Simulation summary

transition-state theory on r2SCAN+rVV10 with PBEsol's prefactor gives a single Cu adatom on Cu(100) with Co in a quarter of its top layer (remark: not checked against measurements; the added element's arrangement is assumed) a single-path hopping rate in the most favorable direction at 25 °C of 190 s⁻¹, a single-path hopping rate in the most favorable direction at 100 °C of 22000 s⁻¹, a single-path hopping rate in the most favorable direction at 250 °C of 5.1e+06 s⁻¹ and a single-path hopping rate in the most favorable direction at 400 °C of 1e+08 s⁻¹.